Simulation summary

At the rev-vdW-DF2//r²SCAN+rVV10 level, InMe3 adsorbed on bare Si(111), with adatoms and rest atoms (2×2) (coverage 0.65 per nm², intact) (remark: the same calculation in r2SCAN+rVV10 missed its lab check; at best metastable, as a reacted form is lower in r2SCAN+rVV10) shows a binding energy to the surface (negative if bound) of -0.98 eV.
According to RPBE//rev-vdW-DF2, I adsorbed as a single atom on Ir(111) carrying 1.9 C5H4CH3 fragments/nm² (1.61 nm² cell) (remark: the same calculation in rev-vdW-DF2 missed its lab check on clean surfaces) has a ΔE_ads (negative for stable adsorption) of -2.05 eV.
At the optB88-vdW//rev-vdW-DF2 level, N2 adsorbed on the (111) face of rhodium with an existing adlayer of 1.9 acac/nm² (1.57 nm² cell, acac: acetylacetonate) (remark: the same calculation in rev-vdW-DF2 missed its lab check on clean surfaces) shows a ΔE_ads (negative for stable adsorption) of -0.71 eV.
At the rev-vdW-DF2 level, adsorbed Cl on I-precovered (5.7 nm⁻²) Ni-terminated δ-Ni2Si(100) (cell axes ordered b < a < c) (1.05 nm² cell) (remark: this method missed its lab check on clean surfaces) shows a ΔE_ads (negative for stable adsorption) of -3.21 eV and a coverage-induced change in adsorption energy from the clean surface (positive if weaker) of 0.35 eV.
According to optB88-vdW//rev-vdW-DF2, CH3OH on Ru(0001) with 5.9 preadsorbed Cl atoms per nm² (1.02 nm² cell) (remark: the same calculation in rev-vdW-DF2 missed its lab check on clean surfaces) has a ΔE_ads (negative for stable adsorption) of -1.01 eV and a coverage-induced change in adsorption energy from the clean surface (positive if weaker) of -0.22 eV.
At the optB88-vdW//rev-vdW-DF2 level, Si3H8 on (CH3)3CN-precovered (2.4 nm⁻²) Si-terminated tetragonal MoSi2(112) (1.65 nm² cell) (remark: the same calculation in rev-vdW-DF2 missed its lab check on clean surfaces) shows a ΔE_ads (negative for stable adsorption) of -0.57 eV.
According to r²SCAN+rVV10//rev-vdW-DF2, SiCl4 adsorbed on Co/Si-terminated CoSi(100) precovered with 20.5 Co per nm² (1.17 nm² cell) (remark: the same calculation in rev-vdW-DF2 missed its lab check on clean surfaces; the energy of spin polarization is rev-vdW-DF2's; the slab's lower magnetic state isn't used) has a ΔE_ads (negative for stable adsorption) of -0.92 eV.
At the rev-vdW-DF2 level, the Si2Cl6 adsorbate on the Si termination of TiSi2(111) (C54 structure) with an existing iodine adlayer of 5.1 atoms nm⁻² (1.36 nm² cell) (remark: this method missed its lab check on clean surfaces) shows a ΔE_ads (negative for stable adsorption) of -0.49 eV and a coverage-induced change in adsorption energy from the clean surface (positive if weaker) of 0.00 eV.
At the ωB97M-V//r²SCAN+rVV10 level, NO on fluorinated β-phase Ga2O3(010) with terminal and bridging F densities of 2.9 and 8.7 nm⁻² (coverage 0.73 per nm², intact) (remark: not checked against measurements; the surface is metastable, as it has a lower form) shows a binding energy to the surface (negative if bound) of -0.60 eV.
According to optB88-vdW//rev-vdW-DF2, Al(CH3)2Cl* on Al/Ru-terminated RuAl(110) (remark: the same calculation in rev-vdW-DF2 missed its lab check; some starts fell apart, so it may be short-lived) has a ΔE_ads (negative for stable adsorption) of -1.89 eV and a ΔE_form (ref. Al(s), CH4(g), HCl(g), H2(g)) of -1.96 eV.
According to RPBE//rev-vdW-DF2, TaF5(ads) on Al3Ta(110) (Al-term., 3.6 CH3CH(CH2)CH3/nm² preadsorbed) (1.4 nm² cell) (remark: the same calculation in rev-vdW-DF2 missed its lab check on clean surfaces; the layer rearranges into a higher form than its reference, and a lower one may exist; an adsorbed state may be short-lived) has a ΔE_ads (negative for stable adsorption) of 0.91 eV and a coverage-induced change in adsorption energy from the clean surface (positive if weaker) of 1.79 eV.
At the r²SCAN+rVV10 level, methanol adsorbed on clean NiO(100) (coverage 0.73 per nm², intact) (remark: not checked against measurements; no Hubbard U) shows a binding energy to the surface (negative if bound) of -0.87 eV.
According to optB88-vdW//rev-vdW-DF2, CO adsorbed on Ni/Si-terminated NiSi(111) precovered with 8.6 CO per nm² (1.16 nm² cell) (remark: the same calculation in rev-vdW-DF2 missed its lab check on clean surfaces; the layer rearranges into a higher form than its reference, and a lower one may exist) has a ΔE_ads (negative for stable adsorption) of -0.43 eV and a coverage-induced change in adsorption energy from the clean surface (positive if weaker) of 0.55 eV.
According to r²SCAN+rVV10//rev-vdW-DF2, SiCl4* on Mo3Si(110) (Si-terminated) with 8.9 C per nm² pre-adsorbed (1.35 nm² cell) (remark: the same calculation in rev-vdW-DF2 missed its lab check on clean surfaces; the surface itself rearranges; may include a further rebuilding of the surface) has a ΔE_ads (negative for stable adsorption) of -0.49 eV and a coverage-induced change in adsorption energy from the clean surface (positive if weaker) of -0.02 eV.
At the rev-vdW-DF2 level, CH3 adsorbed on Al-terminated θ-CuAl2(001) precovered with 3.8 (Cp) per nm² (1.83 nm² cell) (remark: this method missed its lab check on clean surfaces; the surface itself rearranges; the search may have missed a lower arrangement of the layer) shows a ΔE_ads (negative for stable adsorption) of -1.71 eV.
According to r²SCAN+rVV10, MeOH adsorbed on bare GaP(110) (coverage 0.80 per nm², intact) (remark: this method missed its lab check) has a binding energy to the surface (negative if bound) of -1.14 eV.